{"formula": "trigonal SrCa3Cu4", "sg": "P3m1, No. 156", "case": "tantalum-for-calcium substitution (TaCa) (site 3 of 3), 1-in-12 replacement", "xc": "HSE06", "remark": "doubtful", "substitutional energy [eV]": 3.33}
{"formula": "monoclinic Zr2TaTe6", "sg": "C2/m, No. 12", "xc": "rVV10", "formation energy from the elements [eV atom⁻¹]": -0.61}
{"formula": "cubic Laves phase TiCo2", "case": "calcium-for-cobalt substitution (CaCo), 1-in-16 replacement", "xc": "r2SCAN", "substitutional energy [eV]": 4.11}
{"formula": "delafossite AgAlO2", "sg": "R-3m", "case": "Cu substituting for Al, 1 in 7", "xc": "HSE06", "remark": "doubtful: it includes the strain energy of another functional's geometry", "substitutional energy [eV]": 7.04}
{"formula": "tetragonal Mg2IrSi2", "sg": "P4/mbm, No. 127", "case": "neutral vacant silicon site (VSi), 40-site supercell, all Δμ = 0 relative to the elemental phases", "xc": "PET-OMAD-S (machine-learned potential)", "energy of formation [eV]": 2.10}
{"formula": "trigonal Hf3TaS7Se", "sg": "P3m1, No. 156", "case": "chlorine-for-sulfur substitution (ClS) (site 4 of 7), 1-in-28 replacement", "xc": "rVV10", "substitutional energy [eV]": -0.66}
{"formula": "trigonal Ca2Cu4SiGe", "sg": "P-3m1, No. 164", "xc": "PBEsol+D3", "N(E) within ~0.2 eV of EF [states/eV per atom]": 0.357}
{"formula": "tetragonal KMnSb", "sg": "P4/nmm, No. 129", "xc": "r2SCAN", "remark": "not the ground state", "net magnetic moment μ [μB/atom]": 1.55}
{"formula": "cubic Ba2FeNbO6", "sg": "Fm-3m, No. 225", "case": "sulfur-for-oxygen substitution (SO), 1-in-24 replacement", "xc": "PBEsol", "remark": "not the ground state; doubtful: the moment doesn't fit the electron count, so bands are partly filled on this k-mesh", "total magnetic moment per cell [μ_B]": 19.58, "highest spin magnetic moment among all atomic sites [μ_B]": 3.794}
{"formula": "orthorhombic Mg2Rh5B4", "sg": "Fmmm, No. 69", "case": "nitrogen-for-boron substitution (NB), 25% N doping", "xc": "LDA (VWN)", "N(E) within ~0.4 eV of EF [states/eV per atom]": 0.352}
{"formula": "Sc3Ru3ZnGa8", "sg": "R3m", "case": "close pair", "xc": "r2SCAN", "N(E) within ~0.4 eV of EF [states/eV per atom]": 0.358}
{"formula": "trigonal Ti2AgCu3 (11-20)", "sg": "P3m1, No. 156", "case": "slab thickness = 4.0 Å", "xc": "HSE06", "work function [eV]": 3.79}